Simulation summary

| crystal | space group | functional | result |
|---|---|---|---|
| Sc2HfRh4Zn | R-3m | r2SCAN | calculated band gap 0.00 eV |
| SrLaPd2P2 | P63/mmc | r2SCAN | avg. Bader charge (Sr) 1.44 e; avg. Bader charge (La) 1.69 e; avg. Bader charge (Pd) -0.58 e; avg. Bader charge (P) -0.99 e |
| Cs2LiAs | Cmcm | r2SCAN+rVV10 | avg. Bader charge (Cs) 0.66 e; avg. Bader charge (Li) 0.84 e; avg. Bader charge (As) -2.15 e |
| CsTl2LaBr6 | R3 | r2SCAN+rVV10 | nearest-neighbour bond length d(La–Br) 2.93 Å; nearest-neighbour bond length d(Tl–Br) 3.23 Å; nearest-neighbour bond length d(Cs–Br) 3.49 Å |
| YMg2Au4Zn | R-3m | r2SCAN | interband imaginary permittivity ε″ at 3 eV 9.6; interband imaginary permittivity ε″ at 5 eV 4.6 |
| SrCaNi10 | Pmmm | r2SCAN | EFG Vzz (Sr) 4.87 ×10²¹ V/m²; η of the EFG at Sr 0.06; absolute value of eQV_zz/h at the strontium nucleus 35.9 MHz; highest NQR transition frequency for Sr 5.99 MHz; EFG Vzz (Ca) 2.45 ×10²¹ V/m²; η of the EFG at Ca 0.01 |
| Ba3AgAs4 | Immm | r2SCAN+rVV10 | perceptual lightness L* 63; CIELAB a* 8; b* value 0.00; colour coordinate C* (CIELAB) 8 |
| FrPaS3 | Pm-3m | r2SCAN+rVV10 | nearest-neighbour bond length d(Pa–S) 2.64 Å; nearest-neighbour bond length d(Fr–S) 3.74 Å |
| Sr10Fe5WMo4O30 | P-1 | r2SCAN+U | elastic constant C11 247 GPa; elastic constant C12 133 GPa; elastic constant C13 88.0 GPa; elastic constant C22 251 GPa; elastic constant C23 135 GPa; elastic constant C33 243 GPa |
| C10H12MnO4P | P-1 | r2SCAN+rVV10 | formation energy from the elements -0.37 eV/atom |
| C15H11BrO | P-1 | r2SCAN+rVV10 | ΔE_hull 209 meV atom⁻¹; crystal binding energy relative to isolated atoms 5.23 eV/atom; ρ_calc 1.68 g cm⁻³ |
| C12H12HoNaO12 | C2221 | r2SCAN+rVV10 | EFG Vzz (Na) -0.65 ×10²¹ V/m²; η of the EFG at Na 0.25; absolute value of eQV_zz/h at the sodium nucleus 1.63 MHz; highest NQR transition frequency for Na 0.822 MHz |